| Crystal | Space group | System | Functional | Result |
|---|---|---|---|---|
| Mo2C | R-3m | - | DFT (PBEsol) | basal-plane resistivity scaling figure of merit (ρ_0λ) 7.009 10⁻¹⁶ Ω m²; product of resistivity and electron mean free path along the c direction 10.43 10⁻¹⁶ Ω m² |
| NbRu2RhAl2 | P4mm | - | DFT (PBEsol) | basal-plane resistivity scaling figure of merit (ρ_0λ) 11.01 10⁻¹⁶ Ω m²; product of resistivity and electron mean free path along the c direction 33.98 10⁻¹⁶ Ω m²; Voigt-Reuss-Hill Poisson ratio ν_VRH 0.318; speed of sound (longitudinal, polycrystalline) 6.171 km/s; aggregate shear-wave velocity V_S 3.190 km/s; θ_D^el 440.9 K |
| TiN | P63/mmc | started as wurtzite | DFT (PBEsol) | basal-plane resistivity scaling figure of merit (ρ_0λ) 9.475 10⁻¹⁶ Ω m²; product of resistivity and electron mean free path along the c direction 7.079 10⁻¹⁶ Ω m²; energy difference ΔE vs. the rock salt (B1) structure 144.0 meV per atom |
| TiPt2Ni | I4/mmm | - | DFT (PBEsol) | basal-plane resistivity scaling figure of merit (ρ_0λ) 15.28 10⁻¹⁶ Ω m²; product of resistivity and electron mean free path along the c direction 10.24 10⁻¹⁶ Ω m² |
| MoSiSb | I4mm | - | DFT (r2SCAN) | basal-plane resistivity scaling figure of merit (ρ_0λ) 11.47 10⁻¹⁶ Ω m²; product of resistivity and electron mean free path along the c direction 8.353 10⁻¹⁶ Ω m² |
| B2 RuAl | Pm-3m | -1.5% uniaxial deformation along [111] | DFT (PBEsol) | basal-plane resistivity scaling figure of merit (ρ_0λ) 5.524 10⁻¹⁶ Ω m²; product of resistivity and electron mean free path along the c direction 5.444 10⁻¹⁶ Ω m²; energy relative to the unstrained structure 3.344 meV per atom; uniaxial normal stress (compression negative) -5.558 GPa |
| bcc Ta | - | -1.5% isotropic strain within the (111) plane | optB86b-vdW | basal-plane resistivity scaling figure of merit (ρ_0λ) 4.165 10⁻¹⁶ Ω m²; product of resistivity and electron mean free path along the c direction 4.032 10⁻¹⁶ Ω m²; energy relative to the unstrained structure 7.340 meV per atom; mean in-plane stress σ_∥ (positive = tensile) -4.478 GPa |
| LaZnGa2 | R-3m | - | DFT (r2SCAN) | basal-plane resistivity scaling figure of merit (ρ_0λ) 19.72 10⁻¹⁶ Ω m²; product of resistivity and electron mean free path along the c direction 19.84 10⁻¹⁶ Ω m² |
| VTa2 | P-3m1 | using the VMo2 cell parameters | DFT (PBEsol) | basal-plane resistivity scaling figure of merit (ρ_0λ) 4.752 10⁻¹⁶ Ω m²; product of resistivity and electron mean free path along the c direction 4.261 10⁻¹⁶ Ω m² |
| Cu2GaZn3 | P-4m2 | - | DFT (PBEsol) | basal-plane resistivity scaling figure of merit (ρ_0λ) 7.231 10⁻¹⁶ Ω m²; product of resistivity and electron mean free path along the c direction 7.592 10⁻¹⁶ Ω m²; Voigt-Reuss-Hill Poisson ratio ν_VRH 0.386; speed of sound (longitudinal, polycrystalline) 4.178 km/s; aggregate shear-wave velocity V_S 1.801 km/s; θ_D^el 244.4 K |